Crystal  Case  Method  Remark  log₁₀(r(TiN(100))/r(Al2O3)), T = 150 °C
bare TiN(100) versus amorphous Al2O3 with 7.2 OH per nm²  initial uptake of bis(ethylbenzene)molybdenum after the inhibitor pyridine (100 Pa; a full layer wherever it stays), 10 Pa precursor partial pressure  transition-state theory on rev-vdW-DF2//r2SCAN+rVV10 (no better than guessing on published processes)  this method missed its lab check on sticking probabilities; first steps on ideal surfaces, not a film's selectivity; one patch of a glass that a learned potential made; the slab has a lower form; this approach missed its lab check on selectivity; uptake on Al2O3 may be too low; uptake on TiN(100) is rough  -16.8